Simulation summary

Y2Cu4Bi5 (I4/mmm), on the lattice of Y2Cu4Sb5 by HSE06 → electronic density of states near the Fermi level (within about 0.4 eV) 0.244 states/eV per atom
AuCuBa₂As₂ (C2/m) by PBEsol → electronic density of states near the Fermi level (within about 0.4 eV) 0.188 states/eV per atom